Computed values

Task: estimate the PET-OMat-S (machine-learned potential) result for ordered Mo<sub>0.25</sub>W<sub>0.75</sub>C (Cm, #8).
Answer: volume 11.5 Å³ per atom

Q: What does SevenNet-0 (machine-learned potential) give for Mo3Cr (Immm)?
A: The volume is 14.9 Å³ per atom.

Task: estimate the DFT-r2SCAN result for TiZnCu2S4 (I-42m, tetragonal).
Answer: volume 18.8 Å³ per atom

Task: estimate the BEEF-vdW result for HfZrSnSe<sub>6</sub> (hafnium zirconium tin selenide) (R3, #146).
Answer: volume 28.8 Å³ per atom

Q: What does DFT-r2SCAN give for CuIn<sub>3</sub>As<sub>2</sub>Se<sub>2</sub> (P-4m2, #115)?
A: The volume is 26.6 Å³ per atom.

Task: estimate the MACE-MPA-0 (machine-learned potential) result for intermetallic YGaAl<sub>2</sub> (P4/mmm, #123).
Answer: volume 19.4 Å³ per atom

Q: What does DFT-r2SCAN give for InAl2Sn (Fm-3m)?
A: The volume is 21.9 Å³ per atom.

Q: What does DFT (LDA) give for ZrMoSe<sub>3</sub>Te (P3m1, #156)?
A: The volume is 22.6 Å³ per atom.

Task: estimate the DFT (LDA) result for YTi<sub>2</sub>InC (yttrium titanium indium carbide) (P4/mmm, #123).
Answer: volume 17.0 Å³ per atom

Task: estimate the SevenNet-0 (machine-learned potential) result for BaSeBr (Immm, #71).
Answer: volume 37.5 Å³ per atom

Q: What does GFN1-xTB (tight binding) give for Pb<sub>3</sub>SnSe<sub>3</sub>Te (R3m, #160) (-1% biaxial strain in the (0001) plane)?
A: The volume is 25.8 Å³ per atom.

Q: What does vdW-DF give for intermetallic SrLaIr (Cmcm, #63)?
A: The volume is 33.4 Å³ per atom.

Task: estimate the optB88-vdW result for Sc2PN (P4/mmm) (at 1.5 GPa).
Answer: volume 15.1 Å³ per atom

Task: estimate the SevenNet-l3i5 (machine-learned potential) result for Ag<sub>2</sub>In<sub>2</sub>SeS<sub>3</sub> (C2, #5).
Answer: volume 26.2 Å³ per atom

Task: estimate the DFT-PBEsol result for Na<sub>3</sub>LiCl<sub>2</sub>I<sub>2</sub> (C2, #5).
Answer: volume 32.7 Å³ per atom

Task: estimate the rMS-RPBEl result for AgBiF<sub>4</sub> (silver bismuth fluoride) (P4/mmm, #123).
Answer: volume 16.2 Å³ per atom

Q: What does DFT-r2SCAN give for Y<sub>4</sub>As<sub>3</sub>S (Cmmm, #65)?
A: The volume is 23.8 Å³ per atom.

Task: estimate the SCAN+rVV10 result for ordered Sc<sub>0.25</sub>Al<sub>0.75</sub>N (Pm, #6).
Answer: volume 11.3 Å³ per atom

Task: estimate the CHGNet 0.3.0 (machine-learned potential) result for ordered In<sub>0.2</sub>Ga<sub>0.8</sub>Sb (R3m, #160).
Answer: volume 31.2 Å³ per atom

Q: What does WC give for Ga<sub>2</sub>Te<sub>5</sub> (digallium pentatelluride) (I4/m, #87) (-2.4% biaxial strain in the (001) plane)?
A: The volume is 29.4 Å³ per atom.

Q: What does DFT (LDA) give for MgZn4Se5 (I-4m2) (-1.5% biaxial strain in the (001) plane)?
A: The volume is 22.2 Å³ per atom.

Task: estimate the DFT-PBEsol result for inverse perovskite Ti<sub>3</sub>InN (-1% biaxial strain in the (001) plane).
Answer: volume 14.3 Å³ per atom

Q: What does DFT-HSE06 give for YMnFeSi<sub>2</sub> (yttrium manganese iron silicide) (I-4m2, #119) (remark: doubtful)?
A: The volume is 16.9 Å³ per atom.

Task: estimate the DFT (LDA) result for CdHgZnS<sub>3</sub> (cadmium mercury zinc sulfide) (Imm2, #44).
Answer: volume 22.5 Å³ per atom

Q: What does DFT-r2SCAN give for intermetallic Hf<sub>2</sub>ZnAl<sub>3</sub> (R-3m, #166)?
A: The volume is 16.8 Å³ per atom.

Q: What does DFT-PBEsol give for intermetallic Pd<sub>5</sub>Sn (C2/m, #12)?
A: The volume is 15.3 Å³ per atom.

Task: estimate the mBEEF result for intermetallic MgTiZnGa (Pmmm, #47).
Answer: volume 16.0 Å³ per atom

Q: What does vdW-DF-C09 give for ordered Al<sub>0.375</sub>In<sub>0.625</sub> (Amm2, #38)?
A: The volume is 23.1 Å³ per atom.

Task: estimate the DFT (LDA) result for RbCdBiI<sub>6</sub> (rubidium cadmium bismuth iodide) (P312, #149) (at 1.5 GPa).
Answer: volume 39.3 Å³ per atom

Q: What does PET-OMAD-S (machine-learned potential) give for intermetallic Rh<sub>5</sub>Pt (P4/mmm, #123)?
A: The volume is 13.7 Å³ per atom.

Q: What does DFT (LDA) give for SiGe<sub>4</sub>C (P3m1, #156) (at 1.5 GPa)?
A: The volume is 17.6 Å³ per atom.

Task: estimate the HSE12 result for intermetallic MnCo (Pmma, #51).
Answer: volume 9.8 Å³ per atom